First-principles data

Task: estimate the rev-vdW-DF2 result for CH$_3$CCHCCH on Al/Co-terminated CoAl(110) (remark: this method missed its lab check).
Answer: formation energy (reference species: CH$_4$(g), H$_2$(g)) 4.53 eV

Task: estimate the r2SCAN+rVV10//rev-vdW-DF2 result for CCH2CH2C adsorbed on Ir(211) precovered with 3.7 O per nm² (1.09 nm² cell) (remark: the same calculation in rev-vdW-DF2 missed its lab check on clean surfaces).
Answer: formation energy (reference species: CH$_4$(g), H$_2$(g)) 3.46 eV and change in E$_{ads}$ with respect to the pristine surface (positive = less strongly bound) 0.72 eV

Q: What does HSE06 give for interstitial F in amorphous InGaZnO4 (cooled at 270 K/ps) (at a site where it rests at charge -1 as a fluoride ion, with F bonded to Ga at 2.06 Å, In at 2.21 Å, Fermi level at the conduction band minimum, against ½F2) (remark: a learned potential made the glass; not checked against measurements; one site in one model; includes a lasting rearrangement of the glass)?
A: The charged-state formation energy (q = -1) is -2.98 eV.

Task: estimate the PBEsol on r2SCAN geometries result for a vacancy of W in amorphous W64B20N16 (mean over sites) (remark: not checked against measurements; a learned potential made the glass; sites were chosen for an easy hop of the host's atom).
Answer: E$_f$ (vs. bulk W) 2.08 eV

Task: estimate the optB88-vdW//rev-vdW-DF2 result for RuCl(CO)(ads) on Ru(0001) (remark: the same calculation in rev-vdW-DF2 missed its lab check).
Answer: E$_f$ [Ru(s)/CH$_4$(g)/H$_2$O(g)/HCl(g)/H$_2$(g) references] 0.21 eV

Task: estimate the HISS result for interstitial Cl in amorphous In-Ga-Zn oxide (In:Ga:Zn = 3:2:1) (at a site where it rests at charge -1 as a chloride ion, with Cl bonded to Zn at 2.29 Å, Ga at 2.57 Å, Fermi level at the conduction band minimum, against ½Cl2) (remark: a learned potential made the glass; not checked against measurements; one site in one model).
Answer: charged-state formation energy (q = -1) -0.32 eV

Task: estimate the r²SCAN result for self-trapped holes (a peroxide at charge +2) in amorphous In2O3 (on atoms within a few Å of an O site at the top of the valence band, originally bonded to In at 2.06 Å, In at 2.10 Å, In at 2.12 Å, Fermi level at the conduction band minimum, against the perfect film) (remark: a learned potential made the glass; not checked against measurements, and a related check on crystals missed; one site in one model; includes a lasting rearrangement of the glass; the holes would rather be in the valence band).
Answer: charged-state formation energy (q = +2) 1.81 eV

Task: estimate the r2SCAN+rVV10//rev-vdW-DF2 result for C2(ads) on Cu(111) (remark: the same calculation in rev-vdW-DF2 missed its lab check).
Answer: formation energy (reference species: CH$_4$(g), H$_2$(g)) 4.67 eV

Task: estimate the optB88-vdW//rev-vdW-DF2 result for Al(C$_2$H$_5$) on Al/Ni-terminated NiAl(110) (remark: the same calculation in rev-vdW-DF2 missed its lab check).
Answer: E$_{form}$ (ref. Al(s), CH$_4$(g), H$_2$(g)) 0.33 eV

Task: estimate the rev-vdW-DF2 result for Rh(CH2CHCH2)2(CH2CHCH) adsorbed on Rh(111) (remark: this method missed its lab check).
Answer: E$_{form}$ (ref. Rh(s), CH$_4$(g), H$_2$(g)) 7.31 eV

Task: estimate the rev-vdW-DF2 result for Mo(CH$_2$CCH$_2$)(ads) on Mo(111) (remark: this method missed its lab check).
Answer: E$_{form}$ (ref. Mo(s), CH$_4$(g), H$_2$(g)) 2.03 eV

Q: What does optB88-vdW//rev-vdW-DF2 give for NHN(ads) on W(110) (remark: the same calculation in rev-vdW-DF2 missed its lab check)?
A: The formation energy (reference species: NH$_3$(g), H$_2$(g)) is -0.39 eV.

Q: What does optB88-vdW//rev-vdW-DF2 give for SiHN(CH$_3$)$_2$ on Co/Si-terminated CoSi(100) (remark: the same calculation in rev-vdW-DF2 missed its lab check)?
A: The E$_f$ (vs. CH$_4$(g), NH$_3$(g), SiH$_4$(g), H$_2$(g)) is 0.18 eV.

Task: estimate the HISS result for O_i defect in amorphous In-Ga-Zn oxide, cation ratio In:Ga:Zn = 5:1:3 (at a site where it rests at charge 0 as a peroxide ion, with O bonded to In at 2.15 Å, In at 2.15 Å, Ga at 2.33 Å, and O bonded to Ga at 1.91 Å, In at 2.51 Å, Fermi level at the conduction band minimum, against ½O2) (remark: a learned potential made the glass; not checked against measurements, and a related check on crystals missed; a single hole may be bound too weakly; one site in one model).
Answer: charged-state formation energy (q = -1) -0.12 eV

Task: estimate the HSE06 (relaxed in HSE06) result for the O$_2$ interstitial in amorphous In-Zn oxide with a cation ratio of In:Zn = 1:2 (mean over sites beside voids, Fermi level at the conduction band minimum, against O2 gas) (remark: a learned potential made the glass; not checked against measurements, and a related check on crystals missed; without dispersion).
Answer: charged-state formation energy (q = 0) 1.33 eV, charged-state formation energy (q = -1) 0.59 eV and charged-state formation energy (q = -2) 0.21 eV

Task: estimate the optB88-vdW//rev-vdW-DF2 result for CH$_2$CHCH$_2$ on Al/Ir-terminated IrAl(110) (remark: the same calculation in rev-vdW-DF2 missed its lab check).
Answer: formation energy (reference species: CH$_4$(g), H$_2$(g)) 2.01 eV